r2SCAN+U run on Li2Cu5Si4O14 (#2) finished: shear modulus = 53 GPa, Young's modulus = 131 GPa
r2SCAN+rVV10 run on defect chalcopyrite ZnGa2S4(100) surface finished: ionization energy = 6.52 eV
DFT-r2SCAN run on NbMo7 (Fm-3m), (331) surface (remark: perhaps lowered by a distortion) finished: surface energy = 2.00 J/m²
r2SCAN, with independent particles run on PrAlGe (#109) finished: film's extinction coefficient k at 193 nm = 2.34, film's refractive index n at 193 nm = 1.15, thickness for an optical density of 3 at 193 nm = 47 nm